Computed values

| Formula | Symmetry | System | Theory | Remark | Mean electron mass [m_e] | measured |
|---|---|---|---|---|---|---|
| Ag2TaNbO6 | R-3, rhombohedral | - | mBJ | - | 0.59 | - |
| In3Ga5Se6S2 | P3m1 | +1% biaxial strain in the (0001) plane | r2SCAN+D3(BJ) | - | 0.15 | - |
| MgGeAs2 | Pna21 | - | PBE | doubtful | 0.07 | - |
| ScIn2GaN4 | P3m1 | +2.4% biaxial strain in the (0001) plane | GLLB-SC | - | 0.16 | - |
| TiO2 | Fm-3m, cubic | constrained to the ZrO2 lattice | LAK | - | 1.20 | unstrained TiO2 (anatase, I41/amd): electron mass 1 m_e (single crystal) |
| Tl3AsO3 | R3m, rhombohedral | - | r2SCAN | - | 0.60 | - |
| AlB7N8 | Imm2 | at 2 GPa | PBE+D3(BJ) | doubtful | 0.75 | - |
| 4H-GeC | - | +2% equibiaxial strain in (0001), other strain components zero | r2SCAN | - | 0.38 | - |
| Pb2ZrSnO6 | P4mm, tetragonal | - | LDA | - | 0.34 | - |
| Li2TaNbO6 | C2, monoclinic | uniaxial ε_[001] = +1%, ε_⊥ = 0 | PBEsol | - | 1.93 | - |
| W3S5Se | - | sheet, +2.25% uniaxial strain along a shortest lattice vector | GFN1-xTB (tight binding) | - | 0.39 | - |
| HfGeSi4N8 | Pm | - | PBE | - | 0.59 | - |
| GeSiO4 | P321, trigonal | at a pressure of 6 GPa | r2SCAN | - | 0.54 | - |
| w-BN | - | under biaxial strain of -1.6% in the (11-20) plane | vdW-DF-cx | - | 0.41 | - |
| PbAl2ZrO6 | R32, rhombohedral | - | PBE | doubtful | 1.80 | - |
| NaLiO2 | P63/mmc, hexagonal | - | rSCAN | - | 1.18 | - |
| SF4 | P212121 | - | PBE+D3(BJ) | doubtful | 5.68 | - |
| InGaSe2 | P3m1, trigonal | +1.5% equibiaxial strain in (0001), other strain components zero | GLLB-SC | - | 0.12 | - |
| brannerite-type CdV2O6 | C2/m | +1% biaxial strain in the (010) plane | revPBE | doubtful | 1.70 | - |
| Sn4TiS2Se8 | P3m1 | - | r2SCAN | doubtful | 0.45 | - |
| AuGaCl4 | C2/m, monoclinic | - | PBE+D3(BJ) | - | 0.44 | - |
| YGaN2 | P-4m2, tetragonal | - | PBE | - | 0.22 | - |
| LiBiO3 | R-3c, rhombohedral | - | PBE | - | 0.47 | - |
| RbLiMgF4 | P4/mmm, tetragonal | - | WC | - | 0.57 | - |
| karrooite (MgTi2O5) | - | - | r2SCAN | doubtful | 1.89 | - |
| Sc3Al2N5 | Immm | +4.5% shear strain between [100] and [001] | LDA | - | 0.34 | - |
| Ta3VO10 | Pm, monoclinic | under biaxial strain of +1.2% in the (001) plane | vdW-DF-cx | doubtful | 2.72 | - |
| CdZnS2 | P3m1 | -2.4% biaxial strain in the (10-10) plane | revPBE | - | 0.16 | - |
| BaHgO2 | R-3m, rhombohedral | - | PBE | - | 0.57 | - |
| YScAlN3 | P3m1, trigonal | - | LAK | - | 0.34 | - |
| InGaAl2N4 | P-42m, tetragonal | applied [110]–[001] shear of +2.25% | r2SCAN+D3(BJ) | - | 0.23 | - |
| CdZnGa4O8 | C2/m, monoclinic | under biaxial strain of +0.5% in the (001) plane | PBE | - | 0.18 | - |